Simulation summary

* ZrTiSiGe (space group No. 47): PBE lattice parameter along the a axis 3.832 angstrom, cell length b 3.855 angstrom, length of lattice vector c 4.658 angstrom, density ρ 5.788 g/cm3, average nearest-neighbor distance ⟨d_NN⟩ 2.718 angstrom